Simulation summary

1. ScMg3 (Pm-3m): DFT-PBE electronic density of states near the Fermi level (within about 0.2 eV) 0.915 states/eV per atom, shear modulus (VRH average) 16.34 GPa, Hill-averaged Young's modulus 43.55 GPa, C11 46.83 GPa, C12 41.67 GPa, C44 42.90 GPa
2. HfTiN (Cmmm), +2.4% uniaxial strain along [010], other dimensions held: DFT-PBE electronic density of states near the Fermi level (within about 0.2 eV) 0.490 states/eV per atom, strain energy per atom 9.499 meV/atom, σ_uniaxial (tensile > 0) 8.519 GPa
3. ZrHfSiGe (Pmm2, orthorhombic): DFT-PBEsol electronic density of states near the Fermi level (within about 0.2 eV) 0.379 states/eV per atom
4. rock-salt InAs: PBE+D3 electronic density of states near the Fermi level (within about 0.2 eV) 0.589 states/eV per atom, mean Fermi speed 8.184 10⁵ m/s, relative energy E_rel (reference: P4/mmm structure) -173.1 meV/atom
5. TiWN2 (R-3m), at 3 GPa: DFT-PBE electronic density of states near the Fermi level (within about 0.2 eV) 0.525 states/eV per atom, mean Fermi speed 6.079 10⁵ m/s
6. RuPtNi2Si4 (Pm, monoclinic), +3% uniaxial strain along [100]: DFT-PBE electronic density of states near the Fermi level (within about 0.2 eV) 0.294 states/eV per atom, strain energy per atom 6.213 meV/atom, σ_uniaxial (tensile > 0) 5.331 GPa
7. GeSb2S4 (R-3m, rhombohedral), +1% biaxial strain in the (0001) plane: DFT-r2SCAN electronic density of states near the Fermi level (within about 0.2 eV) 0.369 states/eV per atom
8. Ru2AsO (Pmm2, orthorhombic): DFT (LDA) electronic density of states near the Fermi level (within about 0.2 eV) 1.127 states/eV per atom, mean Fermi speed 2.250 10⁵ m/s
9. Ru2Ir2Co (R3m), +3% uniaxial strain along [0001]: DFT-PBEsol electronic density of states near the Fermi level (within about 0.2 eV) 1.134 states/eV per atom, spin polarisation near the Fermi level -10.04 %, largest atomic spin magnetic moment 1.452 μ_B, strain energy per atom 20.16 meV/atom, σ_uniaxial (tensile > 0) 16.11 GPa
10. AuCu3InBi (P-6m2, hexagonal): DFT-PBE electronic density of states near the Fermi level (within about 0.2 eV) 0.313 states/eV per atom
11. SnSi2Ge3 (P3m1, trigonal), +3% biaxial strain in the (0001) plane: r²SCAN+rVV10 electronic density of states near the Fermi level (within about 0.2 eV) 0.030 states/eV per atom
12. GdPd (Cmcm, orthorhombic): LAK electronic density of states near the Fermi level (within about 0.2 eV) 0.570 states/eV per atom, mean Fermi speed 4.885 10⁵ m/s, spin polarisation near the Fermi level 10.07 %, largest atomic spin magnetic moment 6.884 μ_B
13. Cu6InBi (Pmm2, orthorhombic): DFT (LDA) electronic density of states near the Fermi level (within about 0.2 eV) 0.270 states/eV per atom
14. CuBi2S4, two-dimensional structure: WC electronic density of states near the Fermi level (within about 0.2 eV) 0.539 states/eV per atom
15. Cr2In (I4/mmm, tetragonal), +5.4% shear strain between [100] and [001]: SCAN electronic density of states near the Fermi level (within about 0.2 eV) 0.755 states/eV per atom, mean Fermi speed 3.388 10⁵ m/s
16. HfTiB2 (Pmc21, orthorhombic), -4.5% biaxial strain in the (001) plane: DFT-PBE electronic density of states near the Fermi level (within about 0.2 eV) 0.486 states/eV per atom, strain energy per atom 74.00 meV/atom, average in-plane stress (tensile positive) -23.84 GPa
17. CeZn5 (P6/mmm, hexagonal): RPBE+D3 (remark: doubtful) electronic density of states near the Fermi level (within about 0.2 eV) 1.135 states/eV per atom, spin polarisation near the Fermi level 59.45 %
18. NbSiC2 (P3m1, trigonal), -0.8% biaxial strain in the (0001) plane: DFT-PBE electronic density of states near the Fermi level (within about 0.2 eV) 0.264 states/eV per atom, strain energy per atom 1.905 meV/atom, average in-plane stress (tensile positive) -2.956 GPa
19. LiPt4Au2Cd (Pmmm, orthorhombic), -1.2% biaxial strain in the (001) plane: DFT-PBE electronic density of states near the Fermi level (within about 0.2 eV) 0.486 states/eV per atom, strain energy per atom 3.060 meV/atom, average in-plane stress (tensile positive) -2.364 GPa
20. WC-type WN, at 16 GPa: DFT-PBE electronic density of states near the Fermi level (within about 0.2 eV) 0.487 states/eV per atom, mean Fermi speed 7.391 10⁵ m/s
21. MnSnBi (Fmmm), -1.5% biaxial strain in the (010) plane: WC electronic density of states near the Fermi level (within about 0.2 eV) 0.611 states/eV per atom, spin polarisation near the Fermi level -15.43 %, largest atomic spin magnetic moment 3.156 μ_B
22. Ni4SiGe3 (Pm), at 6 GPa: DFT (LDA) electronic density of states near the Fermi level (within about 0.2 eV) 0.278 states/eV per atom
23. Hf3S2Se3Te (P3m1, trigonal), +2.4% biaxial strain in the (0001) plane, other dimensions held: PBE+D3(BJ) electronic density of states near the Fermi level (within about 0.2 eV) 0.131 states/eV per atom, strain energy per atom 10.34 meV/atom, average in-plane stress (tensile positive) 2.765 GPa
24. ScCu2PS2 (I4/mmm, tetragonal), -3% uniaxial strain along [100], other dimensions held: optB86b-vdW electronic density of states near the Fermi level (within about 0.2 eV) 0.701 states/eV per atom
25. WReTe4 (P-6m2, hexagonal), at 3 GPa: rev-vdW-DF2 electronic density of states near the Fermi level (within about 0.2 eV) 0.625 states/eV per atom
26. TaVF (Cm, monoclinic), +1% biaxial strain in the (001) plane: DFT-PBEsol electronic density of states near the Fermi level (within about 0.2 eV) 0.605 states/eV per atom, mean Fermi speed 3.387 10⁵ m/s, strain energy per atom 2.220 meV/atom, average in-plane stress (tensile positive) 2.312 GPa
27. NbS2, two-dimensional structure, on the lattice of HfS2: DFT-PBE electronic density of states near the Fermi level (within about 0.2 eV) 0.923 states/eV per atom
28. TaReS4 (P-6m2, hexagonal), at 6 GPa: rev-vdW-DF2 electronic density of states near the Fermi level (within about 0.2 eV) 0.761 states/eV per atom
29. cubic Heusler Ni2MnGa, +1% biaxial strain in the (001) plane, other dimensions held: DFT-PBE electronic density of states near the Fermi level (within about 0.2 eV) 0.702 states/eV per atom, mean Fermi speed 4.168 10⁵ m/s, spin polarisation near the Fermi level -33.53 %, largest atomic spin magnetic moment 3.337 μ_B, strain energy per atom 2.189 meV/atom, average in-plane stress (tensile positive) 3.020 GPa [experimental value: unstrained Ni2MnGa (L2_1, Fm-3m): ordered moment 2.74 μB (for Mn, extrapolated to 0 K, polarised neutron scattering)]
30. AgInTe2 (R-3m, rhombohedral): PBE+D3 electronic density of states near the Fermi level (within about 0.2 eV) 0.528 states/eV per atom, mean Fermi speed 6.402 10⁵ m/s
31. MoFe2B4 (Immm, orthorhombic), -0.75% uniaxial strain along [001]: DFT-PBEsol electronic density of states near the Fermi level (within about 0.2 eV) 0.527 states/eV per atom, spin polarisation near the Fermi level -60.77 %, largest atomic spin magnetic moment 0.701 μ_B, strain energy per atom 0.726 meV/atom, σ_uniaxial (tensile > 0) -3.829 GPa
32. Ge2Fe2O5 (P-3m1, trigonal): DFT (LDA) electronic density of states near the Fermi level (within about 0.2 eV) 0.646 states/eV per atom, spin polarisation near the Fermi level -38.09 %, largest atomic spin magnetic moment 3.164 μ_B